First-principles data

With DFT-PBE, we obtain for IrTi<sub>3</sub> (Cccm) (nonmagnetic calculation) a bulk modulus of 164 GPa.
Calculations on Mo<sub>2</sub>CaO<sub>7</sub> (Cmme) with DFT-r2SCAN yield a bulk modulus of 23 GPa.
With r2SCAN+rVV10, we obtain for Bi<sub>3</sub>HgMg<sub>2</sub>Cs<sub>3</sub> (Pmmn) a bulk modulus of 19 GPa.
With DFT-r2SCAN, we obtain for Mn2VGa (Fm-3m) a bulk modulus of 103 GPa.